{"formula": "first intermediate in the aqueous cleavage of the Si-F bond of Si(OH)3-F by water", "case": "6 further explicit waters, in pure water, associative path; at this point: adduct", "xc": "ωB97M-V/SMD//B3LYP-D4", "Si-F Wiberg bond order (bond to the leaving group)": 0.51, "intrinsic atomic orbital charge on the central Si [e]": 1.93, "intrinsic atomic orbital charge on the leaving F [e]": -0.65}